DFT results

formula  space group  method  density of states within about 0.2 eV of the Fermi energy [states/eV per atom]  maximum local spin moment [μ_B]  maximum absolute site-resolved orbital moment m_orb [μ_B]
CrTiSiC3  P3m1  r²SCAN+SOC  0.195  2.122  0.020